DFT results

crystal, functional, result
oxygen on the (111) face of platinum subjected to -2% strain, "r²SCAN (VASP, four layers)", O adsorption energy at 1/4 ML -0.961 eV; O adsorption energy from 1/4 to 1/2 ML -0.495 eV; change in work function at 1/4 ML 0.06 eV; upright O vibration at 1/4 ML 504 cm⁻¹
O adsorbed on monolayer Re on Pt/Au(111) under +4% strain, "r²SCAN (VASP, free layers: 2, k points: 12, layers: 4)", O adsorption energy at 1/4 ML -4.49 eV; O adsorption energy from 1/4 to 1/2 ML -3.66 eV; O adsorption energy from 1/2 to 1 ML -2.48 eV; upright O vibration at 1/4 ML 386 cm⁻¹
Mo Σ13(510) GB with substitutional S at the small-volume site, "LDA (SIESTA, on a learned potential's structure, basis: double-ζ polarised, mesh ang: 28, transmission mesh ang: 130)", specific resistance 0.9391 fΩ m²
"Si hopping along O-Sn(for Si⁴⁺)-O at a Si(110)/SiO2 interface, model D (around 18: Si-O-Si 130° and 127°)", PET-MAD (a learned potential), formation energy relative to the atom in crystalline Si 1.79 eV; energy change in the hop 0.504 eV
"C-doped Ru (11-21) GB (interstitial positions 1, 2 and 3 occupied)", PET-MAD (a learned potential), segregation energy per defect -0.204 eV; boundary energy 0.215 J/m²; excess volume 1.09 Å
"Si⁰–Si²⁺–O hop of oxygen in model A of the interface between (001) silicon and SiO2 (entry path 12, Si–Si bond length 2.33 Å, Si–O–Si bond angle 138°)", "HSE06 (VASP, on a learned potential's structure)", energy change in the hop 4.78 eV; migration barrier 5.27 eV
O2 on monolayer zinc supported on rhenium (0001) at a strain of -3.5% and an oxygen coverage of 1/4 monolayer, PET-MAD (a learned potential), O2 dissociation barrier 0.00 eV; O2 dissociative adsorption energy -5.48 eV
"phosphorus migrating along the Si(0)-Si(III)-O linkage at the interface between (110) silicon and SiO2 (model E, entry 50, 2.38 Å Si-Si bond, 145° Si-O-Si bridge angle)", PET-MAD (a learned potential), formation energy relative to the atom in crystalline Si 2.54 eV; energy change in the hop 1.40 eV
substitutional P on Si site 4 (2 Ti and 3 Si neighbors) in layer 2 of the a-Ti0.50Si0.50/Si interface (sample 23), "PET-MAD (a learned potential, unrelaxed)", segregation energy from the bulk -0.167 eV
S hopping along O-Si⁴⁺-CH2(for O) in amorphous SiO2 with an oxygen vacancy (around 128: Si-O-Si 166° and 131°), PET-MAD (a learned potential), energy change in the hop -2.16 eV; migration barrier 1.73 eV
"Pb hopping along Si⁰-Ge(for Si³⁺)-S(for O) at a Si(001)/SiO2 interface, model A (entry 1: Si-Si 2.39 Å, Si-O-Si 118°) at +2.5% strain", "r²SCAN (CP2K, on a learned potential's structure)", formation energy relative to the atom in crystalline Si 2.43 eV; energy change in the hop -1.17 eV
"Se for Si in the film (site 13, with 6 Ti and 1 Si as neighbours) at a contact of amorphous Ti0.50Si0.50 on Si, sample 8", "PET-MAD (a learned potential, unrelaxed)", segregation energy from the bulk -1.89 eV
O/Re(0001) adsorption system, "HSE06 (VASP, free layers: 2, layers: 6)", O adsorption energy at 1/4 ML -3.74 eV; O adsorption energy from 1/4 to 1/2 ML -3.57 eV; O adsorption energy from 1/2 to 1 ML -3.07 eV; change in work function at 1/4 ML 0.07 eV
"O–Si⁴⁺–O migration pathway of zinc around site 15 at the interface between Si(001) and SiO2 (model A, Si–O–Si angles of 140° and 139°)", "HSE06 (VASP, on relaxed structures, test path: True)", formation energy relative to the atom in crystalline Si 0.723 eV; migration barrier 1.49 eV
oxygen on Ni(111) at +3% strain, the mean of r²SCAN and BEEF-vdW, O adsorption energy at 1/4 ML -2.52 eV; O adsorption energy from 1/4 to 1/2 ML -1.68 eV; O adsorption energy from 1/2 to 1 ML -0.244 eV; change in work function at 1/4 ML 0.87 eV; upright O vibration at 1/4 ML 468 cm⁻¹; energy of swapping the top two layers under oxygen 0.00 eV/atom
chemisorbed O on 1 ML Al/V(110), HSE06 (our DFT code), O adsorption energy at 1/4 ML -4.23 eV; O adsorption energy from 1/4 to 1/2 ML -4.14 eV; O adsorption energy from 1/2 to 1 ML -4.58 eV; change in work function at 1/4 ML 0.27 eV
"Rb hopping along NH(for O)-Si⁴⁺-O in amorphous SiO2, model A (around 116: Si-O-Si 154° and 141°)", PET-MAD (a learned potential), energy change in the hop 0.623 eV; migration barrier 2.87 eV
oxygen on the (0001) face of zirconium subjected to +0.8% strain, HSE06 (VASP), O adsorption energy at 1/4 ML -6.26 eV; change in work function at 1/4 ML -0.23 eV
Σ9(221) cobalt bicrystal with carbon occupying grain-boundary interstice 1, PET-OMATPES (a learned potential), segregation energy per defect -0.545 eV; boundary energy 0.864 J/m²; excess volume 0.281 Å
"Si-site In at the junction of amorphous Ni0.50(Si,Ge)0.50 with Si0.5Ge0.5 (sample no. 1, layer 2, site no. 2, local environment: 2 Ge, 2 Si)", r2SCAN, "volume added by the dopant 4.55 Å³; energy left once the dopant is taken out -0.0014 eV; volume change left once the dopant is taken out, in size 0.43 Å³"
Ru (10-13) grain boundary (structure 2) with substitutional S at the loose site, "r²SCAN (our DFT code, relaxing)", segregation energy per defect -1.36 eV; excess volume 0.838 Å; specific resistance 0.6201 fΩ m²
"a Σ3(112) grain boundary in Mo with C in hole 1, in a 2-fold cell", "PET-MAD (a learned potential, grain ang: 18, relaxed ang: 12)", segregation energy per defect -1.28 eV; excess volume 0.298 Å
"Si(110)/SiO2 interface model A at -2.0% strain with C migrating along NH-Si(IV)-O around site 17 (NH substituted for one O, Si-O-Si angles 135° and 117°)", PET-MAD (a learned potential), formation energy relative to the atom in crystalline Si 3.31 eV; energy change in the hop 2.03 eV
oxygen on Ru_ML/Pt(111) exposed to 3 L O2 at 350 K, r²SCAN (VASP), adsorption energy of the last O atoms -3.32 eV; mean O adsorption energy -3.25 eV
"Sb jump in a-SiO2 (model C, path O–Si⁴⁺–O, site 60, θ(Si–O–Si) = 131°, 129°)", "HSE06 (CP2K, on relaxed structures)", energy change in the hop 0.521 eV; migration barrier 1.90 eV
"O2 on Os(0001) at -2.2% strain, with oxygen at 3/4 ML", "r²SCAN (VASP, free layers: 2, layers: 4)", O2 dissociation barrier 0.84 eV; O2 dissociative adsorption energy -2.18 eV; work function before O2 arrives 6.09 eV
"Se dopant occupying Si site 2 in the film of an a-Ti0.50(Si,Ge)0.50-on-Si0.5Ge0.5 contact (coordination 2 Ti + 3 Ge + 2 Si, sample 1)", "PET-MAD (a learned potential, unrelaxed)", segregation energy from the bulk -1.28 eV
O2 on clean Ru(0001) under +2% strain, BEEF-vdW (Quantum ESPRESSO), O2 dissociation barrier 0.00 eV; O2 dissociative adsorption energy -5.26 eV; work function before O2 arrives 5.03 eV
"reaction between HF, H2O and F2(HO)Si–OSiH3", "OrbMol (a learned potential, on PBE0 structures)", barrier 0.099 eV; reaction energy -0.089 eV
a Σ5(310) grain boundary in Cu with C in hole 3 and its roomy atom taken out and its tight atom taken out, PET-MAD (a learned potential), segregation energy per defect -0.912 eV; boundary energy 0.658 J/m²; excess volume 0.389 Å
formation of H3SiH2Si–AlH–OH from AlH and H3SiH2Si–OH by insertion, "CCSD(T) (PySCF, jul-cc-pV(D+d)Z)", binding energy of the complex 41.02 kJ/mol; insertion barrier -3.12 kJ/mol; reaction energy -176.12 kJ/mol
formation of H3Si–Al(SiH3)–SiH3 from Al(SiH3) and H3Si–SiH3 by insertion, "CCSD(T) (PySCF, jul-cc-pV(D+d)Z)", insertion barrier 62.58 kJ/mol; reaction energy -109.44 kJ/mol; singlet-triplet gap of the attacker 137.40 kJ/mol